Computed values

DFT-r2SCAN predicts that the (11-20) face of rhombohedral Mg3Y4Bi in R-3m, rhombohedral (13.3 Å film) has a density of states within about 0.2 eV of the Fermi level of 0.927 states/eV per atom.

DFT-r2SCAN predicts that triclinic Ge3SSeTe in P1, triclinic has a lattice constant a of 3.964 Å, a lattice constant b of 8.538 Å and a lattice constant c of 9.452 Å.